Compound	Space group	Case	Functional	Remark	Result
InGaSeTe	P-6m2	S_Te, substituted fraction x = 1/8	PBE+D3(BJ)	-	lattice constant a 4.028 Å; c-axis length 16.47 Å; mean distance between the dopant and its 3 nearest neighbours 2.537 Å; relative change in mean atomic volume -1.553 %
GaAlAsSb	P3m1	(11-20)-oriented surface, 8.5 Å thin film	PBE	-	surface energy per unit area 0.4 J m-2
TaGe2	Fddd	(0 0 1)-oriented surface, 8.9 Å thin film	PBEsol	-	surface energy per unit area 1.8 J m-2
ordered GaSe0.5S0.5	P3m1	2D form, number of layers: 2	r²SCAN+D3(BJ)	-	directional harmonic mean hole mass ⟨1/mh*⟩⁻¹ 3.319 m0
LaCuOSe	P4/nmm	(100) surface, 4.0 Å film	r²SCAN+D4	doubtful: it includes the strain energy of another functional's geometry	surface energy per unit area 0.9 J m-2
TiNbC2	P4/mmm	(1 1 0)-oriented surface, 4.4 Å thin film	r2SCAN	-	DOS within ~0.2 eV of EF 0.340 states/eV per atom
CuAl4	Immm	(1 1 0)-oriented surface, 9.0 Å thin film	rSCAN	doubtful: it includes the strain energy of another functional's geometry	surface energy per unit area 0.8 J m-2
CaSb2	-	(010)-oriented film, ~9 Å thick, outermost Ca replaced by La	PBE	-	mean nearest-neighbour distance 3.023 Å; height difference Δz between the highest and lowest atoms 6.657 Å; nearest-neighbour separation between a substitutional atom and the host film 3.216 Å
MgPbO2	P4mm	V_Mg⁰ (site 1 of 3), 24-atom host supercell, chemical potentials taken from the elemental phases	PET-MAD-S 1.6 (machine-learned potential)	doubtful: it includes the strain energy of another functional's geometry	E_form 7.5 eV
SnPtTe4	P2/m	Sb_Sn, substituted fraction x = 1/4	optB88-vdW	-	DOS within ~0.4 eV of EF 0.410 states/eV per atom
ZrSnS4	P2/m	-	HSE06	-	calculated bandgap energy 0.5 eV
ordered In0.5Ga0.5S	P-3m1	2D form, number of layers: 3	PBEsol+D3	doubtful	IP 5.6 eV
ordered AlP0.25As0.75	Pm	-	PBEsol	-	heat of formation -0.5 eV atom⁻¹
SrPt2	Fd-3m	neutral Sr vacancy, 24-atom cell	PBEsol	-	DOS within ~0.4 eV of EF 0.501 states/eV per atom
Cs3P2Cl9	P-3m1	neutral P vacancy, 28-atom cell	vdW-DF-C09	-	calculated maximum bandgap in the neighbourhood of the Fermi energy 2.079 eV; calculated occupied-unoccupied gap 0.000 eV
MoMn	Cmmm	(0 1 0)-oriented surface, 6.4 Å thin film	PBE	doubtful	net magnetization 0.6 μ_B/atom